Simulation summary

1. Sc2ZrIn in P4/mmm: TM E_f -0.28 eV/atom
2. monoclinic ZnCP₂ in C2/m: r2SCAN+rVV10 E_f 0.53 eV/atom
3. cubic FeGaLa₆O₂ in Fm3̄m: r2SCAN meta-GGA (remark: not the ground state) E_f -1.25 eV/atom
4. CoIrPt8 in P4/m: DFT (PBEsol) E_f 0.00 eV/atom
5. tetragonal PbCs₂Cl₃I in I4mm: PET-OMAD-S (machine-learned potential) E_f -1.59 eV/atom
6. RbHI2 in C2/c: r2SCAN+rVV10 E_f -1.02 eV/atom
7. monoclinic Sc₄Se₄TeS in C2/m: DFT (PBEsol) E_f -1.64 eV/atom
8. MoP2 in C2/m: DFT (PBEsol) E_f -0.62 eV/atom
9. tetragonal AgCu₃Tl₄S₄ in I4̄2m: r2SCAN+rVV10 E_f -0.34 eV/atom
10. tetragonal Ni₂CuW in I4̄m2: DFT (PBEsol) E_f 0.11 eV/atom
11. monoclinic PtPdBa₈P₂ in C2/m: HSE06 hybrid DFT E_f -0.76 eV/atom
12. tetragonal Sn₂Nb in I4/mcm: PET-MAD-S 1.6 (machine-learned potential) E_f -0.06 eV/atom
13. triclinic InAlOs₂O₈ in P1̄: optPBE-vdW E_f -1.66 eV/atom
14. La4O in Pm-3m: OFR2 E_f -1.18 eV/atom
15. orthorhombic Pd₄LaSrAs₄ in Cmmm: WC (remark: doubtful: it includes the strain energy of another functional's geometry) E_f -0.86 eV/atom
16. trigonal HfVS₃Se in P3m1: SCAN+rVV10 E_f -1.35 eV/atom
17. Pt2NiSi6 in P-3m1: SevenNet-l3i5 (machine-learned potential) E_f -0.42 eV/atom
18. trigonal Mg₂BaS₃ in P3̄m1: OFR2 E_f -1.68 eV/atom
19. Mg2CdZn2Se5 in I-4m2: r2SCAN+D3(BJ) (remark: doubtful: it includes the strain energy of another functional's geometry) E_f -1.05 eV/atom
20. tetragonal NiVBaAs₂ in I4̄m2: SevenNet-0 (machine-learned potential) E_f -0.66 eV/atom
21. orthorhombic Mn₃FeB₂ in Fmm2: optB88-vdW (remark: doubtful: it includes the strain energy of another functional's geometry) E_f -0.37 eV/atom
22. Ba4ZnCd in Cmmm: r2SCAN+SOC E_f -0.20 eV/atom
23. tetragonal ordered In₀.₅Ga₀.₅S in I4/mcm: vdW-DF-cx E_f -0.63 eV/atom
24. ilmenite cadmium metastannate: DFT (PBEsol) E_f -1.52 eV/atom